- the reaction Hf(N(CH3)2)2N* → Hf(N(CH3)2)2* + N* on Hf/N-terminated HfN(100): rev-vdW-DF2 (remark: the program warned about an electronic state) r(Hf···N) of the scissile bond in the transition structure 2.81 Å, ν_imag of the transition state (magnitude, slab frozen) 223 cm-1, net Bader charge of the adsorbate at the transition state -1.33 e, zero-point energy correction to the forward activation energy -0.06 eV